Calculated properties

We ran PET-OMat-S+D3(BJ) (machine-learned potential) on trigonal Zn$_{6}$P$_{3}$BrCl$_{2}$ (No. 157) and found that its formation enthalpy is -0.5 eV per atom.

When rhombohedral Hf$_{4}$TiN$_{5}$ (No. 166) is calculated with LDA (remark: doubtful: it includes the strain energy of another functional's geometry), the formation enthalpy is -2.4 eV per atom.

We ran PBE on tetragonal MoSi$_{2}$ (remark: doubtful: it includes the strain energy of another functional's geometry) and found that its formation enthalpy is -0.5 eV per atom. Measurements on MoSi2 (I4/mmm) find a formation enthalpy of -131.8 kJ/mol (tetragonal, 298 K).

When orthorhombic Fe$_{3}$Co$_{2}$Ir$_{2}$In (No. 47) is calculated with PBEsol, the formation enthalpy is 0.1 eV per atom.